{"compound": "beta-silicon nitride", "space_group": "P63/m, hexagonal", "system": "Ge–vacancy complex (GeSi–VN), charge -2, spin 1/2, on the N site with 3 Si at a mean 1.74 Å, about Cs symmetry, nucleus: N with 3 Si at 1.71 to 1.78 Å, 3.78 Å from the atom with the most spin, mean of 2 alike", "method": "hybrid DFT (HSE06)", "net p spin on the atom (in its PAW sphere) [electrons]": 0.018}
{"compound": "monoclinic hafnium dioxide", "system": "missing O atom (VO), charge -2, spin 1, on the O site with 4 Hf at a mean 2.20 Å, about C1 symmetry, nucleus: O with 4 Hf at 2.12 to 2.25 Å, 2.25 Å from the atom with the most spin", "method": "hybrid DFT (HSE06)", "remark": "the ground state is unsure", "net p spin on the atom (in its PAW sphere) [electrons]": 0.029}
{"compound": "Si2N2O", "space_group": "Cmc21", "system": "P on Si's site next to interstitial H, charge +1, spin 1/2, about C1 symmetry, nucleus: O with 2 Si at 1.62 Å, 2.44 Å from the atom with the most spin", "method": "hybrid DFT (HSE06)", "remark": "this charge is never the stable one", "net p spin on the atom (in its PAW sphere) [electrons]": 0.015}
{"compound": "alpha-quartz SiO2", "space_group": "P3221", "system": "Ge on Si's site next to P on Si's site, charge 0, spin 1/2, about C1 symmetry, nucleus: O with 1 Si at 1.60 Å and 1 Ge at 1.78 Å, 1.78 Å from the atom with the most spin, the higher in isotropic coupling's size of 2 such", "method": "hybrid DFT (HSE06)", "remark": "this charge is never the stable one", "net p spin on the atom (in its PAW sphere) [electrons]": 0.025}
{"compound": "beta-gallia", "system": "Cu substitutional on Ga (CuGa), charge +1, spin 3/2, on the Ga site with 6 O at a mean 2.00 Å, about Cs symmetry, nucleus: O with 3 Ga at 1.89 to 2.04 Å, 3.24 Å from the atom with the most spin", "method": "hybrid DFT (HSE06)", "net p spin on the atom (in its PAW sphere) [electrons]": 0.301}
{"compound": "baddeleyite (zirconium oxide)", "system": "interstitial O (O_i), charge -1, spin 1/2, about C1 symmetry, nucleus: O with 1 O at 2.04 Å and 3 Zr at 2.10 to 2.21 Å, 2.04 Å from the atom with the most spin", "method": "hybrid DFT (HSE06)", "remark": "this charge is never the stable one", "net p spin on the atom (in its PAW sphere) [electrons]": 0.336}